| formula | space group | method | remark | result |
|---|---|---|---|---|
| CsLiInBi | R3m | GGA-PBEsol | doubtful | static dielectric constant 18.7 |
| InGa6As5Bi2 | Imm2 | r²SCAN | - | ΔEf -0.27 eV/atom |